Within ωB97M-V/SMD//B3LYP-D4 with no outer waters, the [Ru(C3H2O4)2(H2O)2]²⁻ anion in water (octahedral, singlet, ligand bound by 4 carboxyl O; ligand, in any protonation state: malonate) is found to have an intrinsic atomic orbital charge on Ru of 0.86 e, a mean intrinsic atomic orbital charge per malonate ligand of -1.57 e, a mean intrinsic atomic orbital charge per water ligand of 0.14 e and an intrinsic atomic orbital charge on the most positive H of 0.429 e.